Calculated properties

r²SCAN+rVV10 gives polar orthorhombic Hf0.5Zr0.5O2 (space group 29) with cation-site Y at 6.25% and compensating O vacancies on 1.56% of the O sublattice ((111)-oriented film at +1% biaxial strain, single Hf15Zr15Y2O63 special quasirandom structure) a ⟨Z*⟩ of Y of 3.96 e, a ⟨Z*⟩ of Hf of 5.21 e, a ⟨Z*⟩ of Zr of 5.29 e and a ⟨Z*⟩ of O of -2.63 e.

r²SCAN+rVV10 gives polar orthorhombic Hf0.5Zr0.5O2 (space group 29) with cation-site Y at 12.5% and compensating O vacancies on 3.12% of the O sublattice ((111)-oriented film at 0% biaxial strain, single Hf14Zr14Y4O62 special quasirandom structure) a ⟨Z*⟩ of Y of 3.95 e, a ⟨Z*⟩ of Hf of 5.16 e, a ⟨Z*⟩ of Zr of 5.27 e and a ⟨Z*⟩ of O of -2.61 e.

r²SCAN+rVV10 gives Pca2_1 Hf0.5Zr0.5O2:(Y,Ge) with 12.5% Y and 6.25% Ge on the cation sublattice and 3.12% charge-compensating V_O on the O sublattice (fully relaxed, single Hf13Zr13Y4Ge2O62 SQS) a ⟨Z*⟩ of Y of 3.99 e, a ⟨Z*⟩ of Hf of 5.16 e, a ⟨Z*⟩ of Zr of 5.27 e, a ⟨Z*⟩ of Ge of 3.92 e and a ⟨Z*⟩ of O of -2.57 e.

r²SCAN+rVV10 predicts that Hf0.5Zr0.5O2 in the polar orthorhombic Pca2_1 structure with Y replacing 6.25% of the cations and O vacancies on 1.56% (compensating) and 3.12% (uncompensated) of the O sites (fully relaxed, single Hf15Zr15Y2O61 SQS) has a ⟨Z*⟩ of Y of 4.11 e, a ⟨Z*⟩ of Hf of 5.18 e, a ⟨Z*⟩ of Zr of 5.13 e and a ⟨Z*⟩ of O of -2.67 e.

r²SCAN+rVV10 predicts that HfO2 in the tetragonal P42/nmc phase with 12.5% yttrium and 12.5% niobium substitution on the cation sublattice (fully relaxed, single Hf24Y4Nb4O64 SQS) (remark: the tetragonal cell is distorted, and is tetragonal only on average) has a ⟨Z*⟩ of Y of 4.02 e, a ⟨Z*⟩ of Hf of 5.30 e, a ⟨Z*⟩ of Nb of 5.93 e and a ⟨Z*⟩ of O of -2.61 e.

r²SCAN+rVV10 gives tetragonal Y:ZrO2 (space group P42/nmc) with 6.25% Y on the cation sublattice, 1.56% compensating vacancies on the O sublattice and sequential dopant filling of adjacent cation layers perpendicular to the polar phase's c axis (fully relaxed Zr30Y2O63 supercell) a ⟨Z*⟩ of Y of 4.01 e, a ⟨Z*⟩ of Zr of 5.42 e and a ⟨Z*⟩ of O of -2.71 e.

r²SCAN+rVV10 gives polar orthorhombic (Pca21) ZrO2 with Y on 3.12% of the cation sites and F on 1.56% of the anion sites (fully relaxed, single Zr31YO63F SQS) a ⟨Z*⟩ of Y of 4.01 e, a ⟨Z*⟩ of Zr of 5.36 e, a ⟨Z*⟩ of O of -2.68 e and a ⟨Z*⟩ of F of -1.56 e.

r²SCAN+rVV10 predicts that monoclinic ZrO2 (P21/c) with compensating vacancies on 3.12% of the O sites and 12.5 cat.% Y successively filling adjacent cation planes perpendicular to the b axis of the polar phase (fully relaxed Zr28Y4O62 supercell) has a ⟨Z*⟩ of Y of 3.92 e, a ⟨Z*⟩ of Zr of 5.22 e and a ⟨Z*⟩ of O of -2.61 e.